DFT results

Within RPBE, interstitial hydrogen next to a tantalum-for-tungsten substitution in 2H-WS₂ (2H polytype, at the measured lattice, charge 0, C2v symmetry, local vibrational mode: the 3rd highest of 4) is found to have a harmonic wavenumber of 689 cm-1. CH₂CC* → CH₂* + C2* on Al-terminated NiAl(100) was studied in harmonic transition-state theory on rev-vdW-DF2 (remark: this method missed its lab check on barriers), where its log10 of the forward rate constant in s⁻¹ (200 °C) equals -4.0, its log10 of the forward rate constant in s⁻¹ (300 °C) equals -0.9, its log10 of the forward rate constant in s⁻¹ (400 °C) equals 1.2 and its log10 of the backward rate constant in s⁻¹ (300 °C, per site at unit coverages) equals -0.8. (0001) cleavage of ZrS₂ in P3̄m1 (1T polytype, cleaved between atomic planes 2.97 Å apart, S-terminated on both sides) was studied in r²SCAN+rVV10, where its longitudinal elastic stiffness along the plane's normal equals 37 GPa. In on As's site near the interface of HfO2 on In-terminated InAs(001) (8.2 Å into the InAs from interface 1, the upper cation-terminated (001) face of InAs against HfO2, at a site bonded to 4 In) was studied in HISS (remark: one site in one model; includes a wider rearrangement of the stack; not converged with the cell's size; its depth differs with its charge; the same calculation in HSE06 missed its lab check), where its effective correlation energy U (charge +3) equals -0.28 eV. Within r²SCAN, an O atom (bonded to 4 In; 3.49 Å from the defect) at an O vacancy with one H 2.1 Å away (charge -1; as H on metal; the missing O was bonded to 3 In; the metals nearest to the vacant site are In at 1.7 Å, In at 1.8 Å, In at 2.2 Å, In at 3.6 Å and In at 3.9 Å) in amorphous In-Zn oxide (In:Zn = 5:1) (remark: such values missed their lab check; a learned potential made the glass; the structure isn't a minimum in HSE06; metals trap two of the electrons, and in HSE06 such forms are almost never as stable as charge +1) is found to have a quadrupole coupling C_Q of ¹⁷O of 3.03 MHz and a field-gradient asymmetry η of 0.56. Within ωB97M-V//PBE0-D3(BJ), the gas-phase reaction GeH3Ph → GeH2 + C6H6 (remark: not checked against measurements) is found to have a Gibbs energy of reaction at 700 K and 1 bar of 32 kJ/mol. A cobalt-for-titanium substitution in tetragonal TiSrO₃ (charge 0, spin 1/2, about C1 symmetry, nucleus: Co with 6 O at 1.82 to 1.95 Å, part of the defect and with the most spin) was studied in DD-PBE0 on HSE06 geometries (remark: transition-metal guests' couplings missed their lab check; some of the distortion may be the host's own; the orbital term is left out, and may be large), where its isotropic ⁵⁹Co hyperfine coupling a equals -116 MHz and its axial ⁵⁹Co hyperfine coupling b (A∥ = a + 2b) equals -171 MHz. Within r²SCAN+rVV10, the reaction Nb-O + H2S → Nb-SH + H-O of one molecule with one Nb-O bond in a-Nb₂O₅ (one bond chosen for a low-lying TS, d(Nb–O) = 3.39 Å, ∠Nb–O–Nb = 113° and 134° from this bond, 5 O on the attacked Nb, 2 Nb on the leaving O) (remark: this method missed its lab check on reaction energies; a learned potential made the glass; other bonds change too; the search is unsure in glasses with a metal; the attacked bond doesn't fully break; counted from a lower form of the glass) is found to have a free energy of reaction (each gas at 1 bar, 25 °C) of 0.03 eV, a free energy of reaction (each gas at 1 bar, 400 °C) of 0.68 eV and a free energy of reaction (each gas at 1 bar, 900 °C) of 1.51 eV. Tc on Si's site in β-Si3N4 in P63/m (charge -2, spin 1/2, about C1 symmetry, nucleus: Si with 4 N at 1.65 to 1.77 Å, 3.06 Å from the atom with the most spin) was studied in HSE06 (remark: the isotropic part lacks core polarization), where its principal ²⁹Si hyperfine value (smallest in size) equals -37.8 MHz, its principal ²⁹Si hyperfine value (middle in size) equals -39.2 MHz and its principal ²⁹Si hyperfine value (largest in size) equals -43.5 MHz. A cobalt-for-germanium substitution in zinc blende Ge₀.₅Si₀.₅ (ordered approximant, 1×10²⁶ neutral defects/m³, unpaired electrons per defect: 1) was studied in r²SCAN + T-matrix and Boltzmann transport (remark: this method missed its lab check; leaves out scattering by the defect's spin or reorientation; rough, as its electronic state depends on the k-points; the real, disordered material conducts heat much less well), where its mean phonon-defect scattering rate (0.5 THz) equals 0.24 ns⁻¹, its mean phonon-defect scattering rate (1 THz) equals 6.4 ns⁻¹, its mean phonon-defect scattering rate (1.5 THz) equals 120 ns⁻¹, its mean phonon-defect scattering rate (2 THz) equals 200 ns⁻¹, its mean phonon-defect scattering rate (3 THz) equals 62 ns⁻¹ and its mean phonon-defect scattering rate (4 THz) equals 68 ns⁻¹. Within HISS, an O vacancy with added H near the interface of amorphous HfO2 on amorphous InGaZnO4 (2.0 Å into the amorphous InGaZnO4 from interface 2) (remark: one site in one model; one charge is only metastable; the glass itself may hold the carrier; the passivant doesn't stay bonded at the defect; includes a wider rearrangement of the stack; its depth differs with its charge; the same calculation in HSE06 missed its lab check) is found to have a transition level above valence band of amorphous InGaZnO4 (+3/+2) of 4.09 eV. The band of the in-plane vibration of H bonded to three Mo (the lower in wavenumber of 2 such; one mode per cell) at the reacting site after the step H2O → OH* + H* (H2O dissociates at a bond to H) on clean Mo(110) (cell covering 1.1 square nanometres) was studied in PBEsol (remark: not checked against measurements; the product may have lower forms), where its infrared intensity (per cell, field normal to the surface) equals 0.2 km/mol. The reaction Hf-O + CH3OH → Hf-OCH3 + H-O of one molecule with one Hf-O bond in amorphous HfSiO4 (at one 1.98 Å bond picked for a low transition state, with the attacked Hf bonded to 6 O, and the leaving O to 1 Si and 1 Hf at an angle of 142° to the bond, in the product) was studied in r²SCAN+rVV10 (remark: a learned potential made the glass; other bonds change too; the attacked bond doesn't fully break), where its distance from the attacked Hf to the leaving O equals 2.34 Å, its distance from the attacked Hf to the molecule's O equals 2.08 Å, its distance from the molecule's O to the transferred H equals 3.73 Å and its distance from the leaving O to the transferred H equals 1.00 Å. A surface Zr atom (bonded to 6 O, and to O of the adsorbate; 1.2 Å below the adsorbate-free surface's top heavy atom) beside adsorbed atomic O on hydroxylated monoclinic ZrO2(-111), with 4.5 bridging OH per nm² (coverage 0.75 per nm²) was studied in r²SCAN on r²SCAN+rVV10 geometries (remark: a bond of the surface opens), where its Bader charge of Zr (ground state) equals 2.68 e and its Bader charge of Zr (with the core hole, counting its charge) equals 2.72 e. the gas-phase dissociative ionization e⁻ + Sc(OH)(OiPr)2 → Sc(OiPr)2 + OH⁺ + 2 e⁻ was studied in r²SCAN-D4//ωB97X-D3(BJ) (remark: not checked against measurements), where its thermochemical threshold energy at 0 K equals 18.25 eV. Within r²SCAN on r²SCAN+rVV10 geometries, a surface Hf atom (bonded to 5 O, and to Cl of the adsorbate; 0.8 Å below the adsorbate-free surface's top heavy atom) beside the adsorbed product of the step TiCl3* → TiCl2* + Cl* (earlier: TiCl4 dissociates at its bond to Cl) on bare monoclinic HfO2(-111) (coverage 0.76 per nm²) (remark: the product may have lower forms) is found to have a Bader charge of Hf (ground state) of 2.59 e and a Bader charge of Hf (with the core hole, counting its charge) of 2.73 e. An oxygen–indium divacancy in bixbyite In₂O₃ in Ia3̄ (In site with O coordination number 6 and average bond distance 2.19 Å, supercell moment 2 μB for charge +3, 1 μB for charge +2) was studied in HSE06 (remark: the same atoms are lower as another defect; such values missed their lab check), where its relaxation energy (charge +3, from the geometry of charge +2) equals 0.89 eV, its Huang Rhys factor (charge +3, from the geometry of charge +2) equals 28, its effective phonon energy (charge +3, along the +3/+2 configuration coordinate) equals 27 meV, its relaxation energy (charge +2, from the geometry of charge +3) equals 1.09 eV, its Huang Rhys factor (charge +2, from the geometry of charge +3) equals 31 and its effective phonon energy (charge +2, along the +3/+2 configuration coordinate) equals 31 meV. the reaction Ta(CH3)3Cl2* → Ta(CH2)(CH3)2Cl2* + H* on Si-terminated TaSi2(10-12) precovered with 7.9 Cl per nm² (1.53 nm² cell) was studied in RPBE//rev-vdW-DF2 (remark: the surface itself rearranges; counts from the reactant's rearranged layer; the top may be too high, as its layer is in a higher form than the reactant's; may include a further rebuilding of the surface), where its energy of the transition state relative to the gas-phase reactant equals 3.45 eV. interstitial Si near the interface of Si4O5N2 on Si(001) (0.3 Å into the amorphous Si4O5N2 from interface 1, bonded to 1 N + 3 Si at charge +2, bonded to 1 O + 2 Si at charge -2) was studied in r²SCAN (remark: one site in one model; includes a wider rearrangement of the stack; the defect moves or rebonds away from this site; a charge may be bound only by the small cell; the same calculation in HSE06 missed its lab check), where its effective correlation energy U (charge -1) equals -0.88 eV. Within HSE06, free-standing phosphorene monolayer with Al at one P site (remark: not checked against measurements) is found to have a formation energy when neutral (from fcc Al and black P) of 0.29 eV and a formation energy when neutral (with P from the monolayer itself and the rest from the elements) of 0.30 eV. Within r²SCAN, Bi_i in amorphous TaN (largest interstitial voids as initial sites, relaxed, arithmetic mean over sites) (remark: this method missed its lab check; a learned potential made the glass; other atoms move most in some hops; an estimate, as the glass settled further at some sites; single hops understate the barrier to diffusion) is found to have a solution energy at the easiest hop's saddle (against bulk Bi) of 5.63 eV. Within LDA, 2D α-In₂Se₃-like GaInSeTe₂ with the bottom-to-top atomic sequence Te-Ga-Se-In-Te (polar form: fourfold metal down, structure: reversed, fourfold metal up, lattice of the polar form) (remark: not checked against measurements) is found to have a valence band maximum relative to the vacuum above of -4.979 eV and a conduction band minimum relative to the vacuum above of -4.310 eV. Within rev-vdW-DF2, the reaction Ti(CH3)Cl3* → Ti(CH3)Cl2* + Cl* on Al-terminated Al3Ti(110) precovered with 17.9 Ti per nm² (1.4 nm² cell) (remark: the surface itself rearranges; the program warned about an electronic state) is found to have a Ti-Cl distance in the transition state (breaking bond) of 3.07 Å, a magnitude of the transition state's imaginary frequency (rigid slab) of 57 cm-1, a net Bader charge on the adsorbate in the transition state of -2.17 e and a zero-point correction to the forward barrier of -0.01 eV. Within LAK on r²SCAN geometries, an O atom (bonded to 3 In and 1 Zn; 3.76 Å from the defect) at interstitial H (charge -1; as H on metal; nearest metals In at 1.8 Å, In at 3.1 Å, In at 3.4 Å, In at 3.5 Å and In at 3.5 Å) in amorphous multicomponent oxide with In, Ga and Zn cations in a mole ratio of 4:1:1 (remark: such values missed their lab check; a learned potential made the glass; usually not the lowest form at this charge) is found to have a quadrupole coupling C_Q of ¹⁷O of -2.85 MHz.